Compound  Space group  Case  Theory  Density of states within about 0.2 eV of the Fermi level [states/eV per atom]
Pt5SnSb  P4/mmm  at 12 GPa  BLYP  0.403